Calculated properties

Task: estimate the SevenNet-0 (machine-learned potential) result for Mg₂Au₃Ag₄ [C2/m].
Answer: shear modulus (Hill average) 15.25 GPa, Young's modulus (Hill average) 43.24 GPa, Poisson's ratio (Hill average) 0.418, longitudinal speed of sound in a polycrystal 3.142 km/s, transverse speed of sound in a polycrystal 1.180 km/s and elastic Debye temperature 152.0 K

Task: estimate the SOGGA result for CoIn₄Cu₅ [P3m1].
Answer: energy of formation 0.31 eV/atom

Q: What does OFR2 give for SrMgPt₄Sn₂ [R3̄m]?
A: The density of states within about 0.2 eV of the Fermi level is 0.348 states/eV per atom.

Q: What does HSE give for Mg₂ZnHgSSe₃ [Pm]?
A: The theoretical smallest direct gap is 1.847 eV and the hole mass (harmonic mean over directions) is 0.372 m_e.

Q: What does LDA+U give for eriochalcite (H₄CuO₂Cl₂) (at 7.5 GPa)?
A: The hole mass (harmonic mean over directions) is 0.880 m_e and the largest spin moment on one atom is 0.627 μB.

Task: estimate the r2SCAN+D3(BJ) result for TaPtS₂Se₂ [P2/m].
Answer: shortest distance from Se to its first shell of neighbours 2.554 Å and longest distance from Se to its first shell of neighbours 2.599 Å

Q: What does r²SCAN give for NbMo8 [I4/mmm]?
A: The density is 9.977 g/cm³, the mean distance to the nearest neighbour is 2.719 Å, the lattice constant a is 9.510 Å, the lattice constant c is 3.167 Å and the mean distance from the Mo site to its 8 nearest neighbours is 2.741 Å.

Task: estimate the GGA-PBEsol result for NbV₃O₈ [P2/m].
Answer: net moment 0.33 μB/atom

Q: What does DFT-LDA give for Cs₂CdSe₂ [Ibam] (remark: doubtful: it includes the strain energy of another functional's geometry)?
A: The energy of formation is -1.13 eV/atom.

Q: What does MACE-MPA-0 (machine-learned potential) give for HfPt₃ [Pm3̄m] (on the lattice of CrPt3)?
A: The shear modulus (Hill average) is 152.8 GPa, the Young's modulus (Hill average) is 401.9 GPa, the elastic constant C11 is 515.7 GPa, the elastic constant C12 is 284.4 GPa, the elastic constant C44 is 184.2 GPa and the Poisson's ratio (Hill average) is 0.315.

Task: estimate the rigid-ion Morse (force field) result for ZnSc₂SnO₆ [R3].
Answer: shear modulus (Hill average) 85.54 GPa, Young's modulus (Hill average) 220.5 GPa, elastic constant C11 305.1 GPa, elastic constant C12 126.4 GPa, elastic constant C13 110.2 GPa and elastic constant C33 269.1 GPa

Q: What does rVV10 give for rock-salt TaC [Fm3̄m]?
A: The theoretical band gap is 0.00 eV.